Simulation summary

Task: estimate the r2SCAN result for Co3Fe2 [I4/mmm, no. 139].
Answer: permittivity at 633 nm (ε1) -1.9 and permittivity at 633 nm (ε2) 16

Task: estimate the r2SCAN result for Ag4BaSn [F-43m, no. 216].
Answer: permittivity at 633 nm (ε1) -16 and permittivity at 633 nm (ε2) 40

Q: What does r2SCAN give for ScTa2C2 [C2/c]?
A: The permittivity at 633 nm (ε1) is -0.34 and the permittivity at 633 nm (ε2) is 17.

Q: What does r2SCAN give for BGaTa2 [P63/mmc, no. 194]?
A: The permittivity at 633 nm (ε1) is 5.4 and the permittivity at 633 nm (ε2) is 18.

Q: What does r2SCAN give for B4Ir3Rh2Y2 [Fmmm, no. 69]?
A: The permittivity at 633 nm (ε1) is 7.5 and the permittivity at 633 nm (ε2) is 23.

Q: What does r2SCAN give for Zr6Zn23B [Fm-3m]?
A: The permittivity at 633 nm (ε1) is 2.9 and the permittivity at 633 nm (ε2) is 28.

Task: estimate the r2SCAN result for Ca2Cu3Zn [Fmmm].
Answer: permittivity at 633 nm (ε1) -11 and permittivity at 633 nm (ε2) 7.7

Q: What does r2SCAN give for SrAg10Zn2 [Fmmm]?
A: The permittivity at 633 nm (ε1) is -19 and the permittivity at 633 nm (ε2) is 7.8.

Task: estimate the r2SCAN result for InMg4Rh5 [P4/mmm, no. 123].
Answer: permittivity at 633 nm (ε1) -5.5 and permittivity at 633 nm (ε2) 14

Q: What does r2SCAN give for Hf3Se4 [C2/m, no. 12]?
A: The permittivity at 633 nm (ε1) is 1.3 and the permittivity at 633 nm (ε2) is 4.5.

Q: What does r2SCAN+rVV10 give for Ba2BiS3 [Immm, no. 71]?
A: The permittivity at 633 nm (ε1) is 8.8 and the permittivity at 633 nm (ε2) is 7.7.

Task: estimate the r2SCAN result for Ga3PdY [Pnma, no. 62].
Answer: permittivity at 633 nm (ε1) 1.8 and permittivity at 633 nm (ε2) 22